Compound  Space group  Theory  Result  experiment
Rb4Hf5O12  P-3m1, #164  Boltzmann equation in the hybrid HSE06  off-diagonal fraction κOD/κL at 300 K from phonon Boltzmann transport at the HSE06 level 6.33 %; highest-to-lowest directional ratio of lattice thermal conductivity κl at 300 K obtained by solving the BTE with HSE06 1.28; lattice thermal conductivity along the least conductive direction at 300 K (BTE, HSE06) 5.60 W m⁻¹ K⁻¹; HSE06 average phonon linewidth-to-frequency ratio at 300 K 1.6 %; directionally averaged HSE06 κL at 300 K 6.64 W m⁻¹ K⁻¹  -
cadmium cyanamide  R-3m, #166  Boltzmann equation in the hybrid HSE06  off-diagonal fraction κOD/κL at 300 K from phonon Boltzmann transport at the HSE06 level 5.65 %; highest-to-lowest directional ratio of lattice thermal conductivity κl at 300 K obtained by solving the BTE with HSE06 1.61; lattice thermal conductivity along the least conductive direction at 300 K (BTE, HSE06) 3.91 W m⁻¹ K⁻¹; HSE06 mean relative line width of the phonon modes at 300 K from the Peierls-Boltzmann equation 5.72 %; average lattice thermal conductivity at 300 K from the Boltzmann transport equation (HSE06) 4.71 W m⁻¹ K⁻¹; orientation-averaged phonon thermal conductivity at 300 K for a crystallite size of 20 nm, calculated with the HSE06 hybrid functional 2.38 W m⁻¹ K⁻¹  -
BaSn(BO3)2  R-3  Boltzmann equation in the hybrid HSE06  off-diagonal fraction κOD/κL at 300 K from phonon Boltzmann transport at the HSE06 level 5.17 %; highest-to-lowest directional ratio of lattice thermal conductivity κl at 300 K obtained by solving the BTE with HSE06 1.99; phonon thermal conductivity κph at 300 K in the direction of poorest heat conduction, calculated with HSE06 2.77 W m⁻¹ K⁻¹; HSE06 mean relative line width of the phonon modes at 300 K from the Peierls-Boltzmann equation 2.06 %; average lattice thermal conductivity at 300 K from the Boltzmann transport equation (HSE06) 4.61 W m⁻¹ K⁻¹  thermal conductivity = 5.4 W/(m K) (commercial low-temperature co-fired ceramic)
MnVO4  Imma, #74  Boltzmann equation in the hybrid HSE06  off-diagonal fraction κOD/κL at 300 K from phonon Boltzmann transport at the HSE06 level 6.49 %; HSE06 average phonon linewidth-to-frequency ratio at 300 K 2.8 %  -